Calculated properties

At the r2SCAN ΔSCF level, Se<sub>Si</sub>–Cl<sub>i</sub> in Si (silicon) (charge +1, atom: Se with 6 Si at 2.40 to 2.98 Å and 1 Cl at 2.69 Å, part of the defect) (remark: such values missed their lab check, which had only other elements; one k-point can split like atoms by about 0.3 eV) shows an initial-state part of the Se 3d shift (relative to Se on Si's site at charge 0) of -0.06 eV.